1. YRh2Sn (I4/mmm), In substituting for Sn, 1 in 8: AM05 average DOS within approximately ±0.4 eV of the Fermi level 0.453 states/eV per atom
2. L12 NbRu<sub>3</sub>, Zn<sub>Nb</sub> defect, 1 of 8 replaced: HSEsol average DOS within approximately ±0.4 eV of the Fermi level 0.792 states/eV per atom
3. Zr2TiSn (P4/mmm): HSE12 average DOS within approximately ±0.4 eV of the Fermi level 0.777 states/eV per atom
4. PtSe<sub>2</sub> (R-3m): rVV10 average DOS within approximately ±0.4 eV of the Fermi level 0.244 states/eV per atom
5. Ag3Sn (I4/mmm), Cd substituting for Ag (site 1 of 2), 1 in 24: AM05 average DOS within approximately ±0.4 eV of the Fermi level 0.319 states/eV per atom
6. Ta2NbMoC3 (R3m), Mn substituting for Ta (3-fold site), 1 in 8: r2SCAN+rVV10 average DOS within approximately ±0.4 eV of the Fermi level 0.317 states/eV per atom, spin polarization around the Fermi energy -1.92 %, total spin magnetic moment of the cell 3.68 μB, maximum local spin moment 3.345 μB
7. Pd<sub>3</sub>Te<sub>8</sub> (R-3), neutral Pd<sub>Te</sub> defect (4-fold site), periodic cell with 33 atoms: HSE12s average DOS within approximately ±0.4 eV of the Fermi level 0.455 states/eV per atom
8. Ba<sub>3</sub>FeC<sub>4</sub> (P-1): WC average DOS within approximately ±0.4 eV of the Fermi level 0.508 states/eV per atom, spin polarization around the Fermi energy -37.38 %, maximum local spin moment 1.577 μB
9. Ni3Si4 (P-1), neutral Si vacancy (6-fold site), 35-atom cell: r²SCAN average DOS within approximately ±0.4 eV of the Fermi level 0.352 states/eV per atom
10. Pd<sub>13</sub>Tl<sub>9</sub> (P-3m1): r2SCAN+SOC average DOS within approximately ±0.4 eV of the Fermi level 0.353 states/eV per atom
11. ScVPd<sub>14</sub> (P4/mmm): r2SCAN+rVV10 average DOS within approximately ±0.4 eV of the Fermi level 1.075 states/eV per atom, spin polarization around the Fermi energy 16.67 %, maximum local spin moment 1.688 μB
12. CoAuIn<sub>3</sub> (P3m1), Pb<sub>In</sub> defect (9-fold site), 1 of 18 replaced: GGA-PBEsol average DOS within approximately ±0.4 eV of the Fermi level 0.397 states/eV per atom